HSEsol run on KPt2S3 (space group R-3m) finished: theoretical least direct gap = 2.16 eV, theoretical band gap with spin-orbit coupling = 2.08 eV, density = 6.41 g/cm³, energy above competing phases = -49 meV/atom; vs lab value: KPt2S3 (phase not stated): density = 6.44 g/cm³ (288 K)
hybrid DFT (HSE06) run on AgAsSeS (space group Pc) finished: theoretical least direct gap = 0.88 eV
HSEsol run on NaHgSb (space group P63/mmc) finished: volume = 28 Å³ per atom
rev-vdW-DF2 run on TaTeSe (space group Cm) finished: magnetic moment = 0.0 μB per atom
DFT (r2SCAN) run on KFe3SiO7 (space group Cm) finished: density = 3.52 g/cm³, cohesive energy = 5.21 eV/atom
G0W0@r²SCAN run on NaAsF6 (space group Fm-3m) finished: theoretical excess of the least direct gap over the band gap by G0W0, before the exciton = 0.00 eV
r²SCAN+U run on Li3FePdO5 (space group P21/m) finished: theoretical band gap = 1.4 eV
DFT (r2SCAN) run on Cu2BeTiS4 (space group P-42m) finished: electronic permittivity by r2SCAN = 8.75
DFT (r2SCAN) run on RbSbF6 (space group P42/mcm) finished: volume = 18 Å³ per atom
GW (G0W0@r²SCAN) run on LuTeF (space group Pnma), start: r²SCAN finished: theoretical band gap = 3.2 eV
hybrid DFT (HSE06) run on CaThSe3 (space group R-3) finished: theoretical least direct gap = 3.45 eV
DFT-PBE run on La2AlRhS6 (space group P21/c) finished: formation energy = -1.4 eV per atom